{"formula": "AcSbTe3S", "sg": "P4/nmm, #129", "xc": "r2SCAN+rVV10", "V/N [Å³/atom]": 30.0}
{"formula": "Mg4Cd2In2Te", "sg": "P-3m1", "xc": "r²SCAN", "V/N [Å³/atom]": 24.9}